DFT results

crystal & space group & system & functional & remark & result \\
\hline
Y$_{2}$MoO$_{5}$(001) slab & Pnma & on: anion, u: Mo 1.0 & r2SCAN+U with 1 eV on Mo & - & E$_{ads}$(H) on an anion -0.52 eV \\
Sc16AgAl47 & I4/mmm & (213) surface & r2SCAN & - & surface formation energy 1.57 J/m² \\
B2 ScRh & Pm$\bar{3}$m & - & r2SCAN & - & shear modulus 63 GPa; Young's modulus 167 GPa \\
Ga$_{3}$AsTeSe$_{2}$(100) slab & Cm & - & r2SCAN+rVV10 & - & surface formation energy 0.57 J/m² \\
La$_{2}$Mo$_{2}$O$_{7}$ & Pnnm & - & r2SCAN+U & - & shear modulus 68 GPa; Young's modulus 174 GPa \\
Gd$_{2}$Co$_{2}$In & Cmmm & - & r2SCAN & - & shear modulus 37 GPa; Young's modulus 94 GPa \\
Ge$_{2}$TeSe & Pm & - & r2SCANh & - & formation energy from the elements -0.07 eV atom⁻¹ \\
ScPdSn(10$\bar{1}$2) slab & P$\bar{6}$2c & - & r2SCAN & - & surface formation energy 1.20 J/m² \\
InAsTe$_{3}$ & P2$_{1}$/c & - & r2SCAN+rVV10 & - & mean atomic volume 33.5 Å^3/atom \\
Mg18Hg17InS36 & C2 & - & r2SCANh & - & net magnetic moment μ 0.00 Bohr magnetons per atom \\
Zn$_{3}$TeS$_{2}$ & Cc & - & the study of doping limits (r2SCAN, against HSE06's band edges) & - & n-type Fermi-level pinning position below the conduction band edge 0.18 eV; p-type dopability limit above the valence band edge -0.32 eV \\
Sr$_{6}$YIn(BO$_{3}$)$_{6}$ & R$\bar{3}$ & - & HSE06 & - & formation energy from the elements -2.89 eV atom⁻¹ \\
CaY$_{2}$S$_{2}$F$_{4}$ & I4/mmm & - & r2SCAN & - & calculated density 4.33 g/cm^3; decomposition energy (negative if stable) 8 meV atom⁻¹; cohesion energy 5.83 eV atom⁻¹ \\
CsMnAs & P4/nmm & - & r2SCAN+rVV10 & - & mean atomic volume 28.2 Å^3/atom \\
ZnMnGeO$_{4}$ & P4$_{3}$22 & - & r2SCAN+U+rVV10 & - & maximum atomic magnetic moment μ$_{max}$ 4.15 Bohr magnetons; saturation magnetic polarisation J$_{s}$ 0.00 T; E(lowest non-FM order) − E(FM) -39 meV per magnetic atom \\
Ag$_{6}$Au$_{7}$(0001) slab & R$\bar{3}$m & - & RPA, on RPBE's structures & - & OH adsorption energy (RPA) 0.36 eV \\
GdAl$_{4}$(105) slab & Imma & - & r2SCAN & - & work function φ 3.99 eV \\
alpha-As$_{4}$S$_{4}$ & - & Co interstitial & the study of a defect (r2SCAN+rVV10, against HSE06's band edges) & - & ΔE$_{f}$ of the defect at midgap under optimal growth conditions for its formation 1.74 eV; energy to form the interstitial from its elemental reservoir at a mid-gap Fermi level 0.49 eV \\
CuGaGeTe$_{4}$(112) slab & I$\bar{4}$ & - & r2SCAN+rVV10 & may be polar & surface formation energy 0.54 J/m² \\
PrPt$_{3}$B & P4mm & - & r2SCAN & - & formation energy from the elements -0.94 eV atom⁻¹ \\
chalcopyrite BeSiSb$_{2}$ & I$\bar{4}$2d & - & HSEsol & - & calculated band gap 0.85 eV \\
CsCd(NO$_{3}$)Br$_{2}$(11$\bar{2}$0) slab & P6$_{3}$/mmc & - & HSE06, with the vacuum from r2SCAN+rVV10 & - & ionization energy (HSE06) 7.52 eV; HSE06 electron affinity of the most stable surface 2.73 eV \\
sidorenkite (Na$_{3}$Mn(CO$_{3}$)(PO$_{4}$)) & - & - & r2SCAN+U+rVV10 & - & maximum atomic magnetic moment μ$_{max}$ 4.18 Bohr magnetons; saturation magnetic polarisation J$_{s}$ 0.00 T; E(lowest non-FM order) − E(FM) -3 meV per magnetic atom \\
MgTe & F-43m & (211) surface & r2SCAN & - & surface formation energy 0.54 J/m² \\
scheelite ErVO$_{4}$ & - & Se interstitial & r2SCAN, against HSE06's band edges & 4f levels left out & donor ionization energy 1.51 eV; acceptor CTL w.r.t. VBM 3.25 eV; deepest defect level measured from the nearest band edge 1.89 eV \\
K$_{2}$AsP$_{2}$ & Fddd & against: InP & G0W0@r2SCAN & - & quasi-particle gap from single-shot GW 2.08 eV \\
reidite-type HfSiO$_{4}$ & - & - & r2SCAN+rVV10 & - & average surface energy γ$_{avg}$ of the Wulff particle 1.81 J/m²; Wulff area ratio A$_{hkl}$/A$_{total}$ for the dominant form 17 %; flatness of the equilibrium crystal habit 1.27; Wulff shape elongation 1; sphericity (Wulff construction) 0.959; E$_{f}$ of a 5 nm nanoparticle -3.317 eV atom⁻¹ \\
Hg$_{2}$CdZnS$_{4}$ & I$\bar{4}$2m & - & HSE06+D3 & - & calculated band gap 1.46 eV \\
Cu$_{2}$InBS$_{4}$ & I$\bar{4}$ & - & DD-r2SCANH with spin-orbit coupling & - & calculated band gap 2.51 eV \\
Cu$_{2}$HgSiTe$_{3}$Se & Cm & - & r2SCAN+rVV10 & - & B$_{0}$ 59 GPa \\
SrAl2Si2 & P-3m1 & - & r2SCAN & - & mean atomic volume 22.6 Å^3/atom \\
Ga4SnO8 & C2/m & interstitial Li & the study of a defect (r2SCAN, against HSE06's band edges) & - & ΔE$_{f}$ of the defect at midgap under optimal growth conditions for its formation -0.65 eV; energy to form the interstitial from its elemental reservoir at a mid-gap Fermi level -3.27 eV \\